DFT results

rev-vdW-DF2 run on hydroxylated α-Al2O3(1-102) (terminal OH: 4.1 per nm², bridging OH: 4.1 per nm²), ordered monolayer of the silanetriol C4H12O3Si (O-H* + R-Si(OH)3 → O-Si(OH)2R* + H2O, R = butyl), packing density 4.11 molecules/nm², 1 per supercell (remark: the silanes aren't cross-linked) finished: count of tail torsion angles in the gauche state = 0 per cell, number of adsorbate–surface bonds averaged over the molecules = 2 per molecule, adsorbate–surface Si–O bond length = 1.64 Å, adsorbate–surface O–Al bond length = 1.92 Å
rev-vdW-DF2 run on bare Rh(111), ordered monolayer of the phosphonic acid C11H23O3P (R-PO(OH)2 → RPO3H* + ½ H2, R = undec-10-enyl), 3.22 molecules per nm², 1 per cell finished: count of tail torsion angles in the gauche state = 0 per cell, number of adsorbate–surface bonds averaged over the molecules = 2 per molecule, avg. bond length, adsorbate O to substrate Rh = 2.12 Å
rev-vdW-DF2 run on diamond(111) with complete H termination of the top C atoms, one H each, ordered monolayer of the alkene C6H12 (C-H* + R-CH=CH2 → C-CH2CH2R*, R = butyl), packing density 5.21 molecules/nm², 2 per supercell finished: count of tail torsion angles in the gauche state = 0 per cell, number of adsorbate–surface bonds averaged over the molecules = 1 per molecule, mean bond length from the molecule's C to the surface's C = 1.58 Å
rev-vdW-DF2 run on bare tetragonal SrTiO3(001), SrO-ended, ordered monolayer of the alcohol C18H38O (R-OH → RO* + H*, R = octadecyl, H* on a surface anion), packing density 3.3 molecules/nm², 1 per supercell finished: count of tail torsion angles in the gauche state = 0 per cell, number of adsorbate–surface bonds averaged over the molecules = 2 per molecule, avg. bond length, adsorbate O to substrate Sr = 2.59 Å